## KNa2BN2 (I4/mmm), Pb substituting for Na, 1 in 10
PBEsol results
substitution energy: 2.78 eV

## MgZnSe₂ (P3m1), Cl(Se) defect (next to 1 Mg and 3 Zn), 1-in-18 replacement
SevenNet-l3i5 (machine-learned potential) results
substitution energy: -0.26 eV

## TaWMo (I4mm), (110) surface, 6.7 Å film
PET-OMAD-S (machine-learned potential) results
surface energy: 3.15 J/m²

## silicon dioxide (Pna2₁)
PBE results
remark: doubtful: it includes the strain energy of another functional's geometry
energy of formation: -2.81 eV per atom
experimental value: SiO2 (crII): formation enthalpy -910.7 kJ/mol (298.15 K, crystalline, low-temperature phase)